Simulation summary

- bare NiSi (010) substrate (Pnma axes, b < a, c), surface Si atom (bonded to 4 Ni and Si, and to Si of the adsorbate; 0.1 Å above the adsorbate-free surface's top heavy atom) beside reacted SiMe2Cl2 (split into C2H6ClSi (on Ni and Si) and Cl (on Si)), at a coverage of 0.89/nm²: r2SCAN+rVV10 (remark: the thin slab distorts; the surface is metastable, as it has a lower form; other products may be lower) shortest bond length Si-Ni 2.34 Å, longest bond length Si-Ni 2.45 Å, bond length Si-Si 2.46 Å, bond length Si-Si (to the adsorbate) 2.34 Å
- Al2SbAs (P-4m2), interstitial Mg, an ordered alloy: DD-RSH-CAM distance from the Mg atom to its nearest neighbour, Al (charge +2) 2.80 Å